{"formula": "HfFeIrGa", "sg": "F4̄3m", "xc": "r2SCAN", "phonon band center [cm^-1]": 166, "Debye temperature Θ_D based on the mean phonon frequency ⟨ω⟩ [K]": 318, "largest phonon band gap [cm^-1]": 0, "zero-point energy [meV per atom]": 30.9, "mass-specific isochoric heat capacity at 298 K [J g⁻¹ K⁻¹]": 0.190}
{"formula": "YNiGe₃", "sg": "Cmmm", "xc": "r2SCAN", "average Y vibrational frequency ω_av [cm^-1]": 139, "average Ni vibrational frequency ω_av [cm^-1]": 208, "average Ge vibrational frequency ω_av [cm^-1]": 166}
{"formula": "C₃H₄KN₇O", "sg": "P2₁", "xc": "r2SCAN+rVV10", "average K vibrational frequency ω_av [cm^-1]": 129, "average C vibrational frequency ω_av [cm^-1]": 935, "average O vibrational frequency ω_av [cm^-1]": 341, "average N vibrational frequency ω_av [cm^-1]": 718, "average H vibrational frequency ω_av [cm^-1]": 1684}
{"formula": "InAlP2", "sg": "I-42d", "xc": "r2SCAN", "average In vibrational frequency ω_av [cm^-1]": 123, "average Al vibrational frequency ω_av [cm^-1]": 308, "average P vibrational frequency ω_av [cm^-1]": 298}
{"formula": "Ag₂ScAlO₄", "sg": "P3̄m1", "xc": "r2SCAN", "average Ag vibrational frequency ω_av [cm^-1]": 121, "average Sc vibrational frequency ω_av [cm^-1]": 310, "average Al vibrational frequency ω_av [cm^-1]": 355, "average O vibrational frequency ω_av [cm^-1]": 458}
{"formula": "CaAu₂F₈", "sg": "I422", "xc": "r2SCAN", "average Ca vibrational frequency ω_av [cm^-1]": 208, "average Au vibrational frequency ω_av [cm^-1]": 147, "average F vibrational frequency ω_av [cm^-1]": 313}
{"formula": "CsNiCl₃", "sg": "P6₃/mmc", "xc": "r2SCAN+U+rVV10", "average Cs vibrational frequency ω_av [cm^-1]": 57, "average Ni vibrational frequency ω_av [cm^-1]": 171, "average Cl vibrational frequency ω_av [cm^-1]": 172}
{"formula": "BiScO₄", "sg": "Cmmm", "xc": "r2SCAN", "average Bi vibrational frequency ω_av [cm^-1]": 155, "average Sc vibrational frequency ω_av [cm^-1]": 267, "average O vibrational frequency ω_av [cm^-1]": 412}
{"formula": "Mg₂CdO₃", "sg": "Cc", "xc": "r2SCAN", "average Mg vibrational frequency ω_av [cm^-1]": 355, "average Cd vibrational frequency ω_av [cm^-1]": 125, "average O vibrational frequency ω_av [cm^-1]": 433}
{"formula": "VCoB₃", "sg": "Cmcm", "xc": "r2SCAN", "average V vibrational frequency ω_av [cm^-1]": 301, "average Co vibrational frequency ω_av [cm^-1]": 255, "average B vibrational frequency ω_av [cm^-1]": 649}
{"formula": "HgWO₄", "sg": "C2/c", "xc": "r2SCAN", "average Hg vibrational frequency ω_av [cm^-1]": 95, "average W vibrational frequency ω_av [cm^-1]": 190, "average O vibrational frequency ω_av [cm^-1]": 458}
{"formula": "scheelite-type ScVO4", "sg": "I41/a", "xc": "r2SCAN", "average Sc vibrational frequency ω_av [cm^-1]": 234, "average V vibrational frequency ω_av [cm^-1]": 390, "average O vibrational frequency ω_av [cm^-1]": 447}
{"formula": "BaY₂ZnO₅", "sg": "Pnma", "xc": "r2SCAN", "average Ba vibrational frequency ω_av [cm^-1]": 98, "average Y vibrational frequency ω_av [cm^-1]": 198, "average Zn vibrational frequency ω_av [cm^-1]": 197, "average O vibrational frequency ω_av [cm^-1]": 370}
{"formula": "ZnRuSbO₆", "sg": "P4₂nm", "xc": "r2SCAN", "average Zn vibrational frequency ω_av [cm^-1]": 179, "average Ru vibrational frequency ω_av [cm^-1]": 267, "average Sb vibrational frequency ω_av [cm^-1]": 225, "average O vibrational frequency ω_av [cm^-1]": 456}
{"formula": "CaSbF₅", "sg": "P2₁/c", "xc": "r2SCAN", "average Ca vibrational frequency ω_av [cm^-1]": 200, "average Sb vibrational frequency ω_av [cm^-1]": 163, "average F vibrational frequency ω_av [cm^-1]": 265}
{"formula": "Ca₃BiTe", "sg": "Cmce", "xc": "r2SCAN+rVV10", "average Ca vibrational frequency ω_av [cm^-1]": 151, "average Bi vibrational frequency ω_av [cm^-1]": 67, "average Te vibrational frequency ω_av [cm^-1]": 92}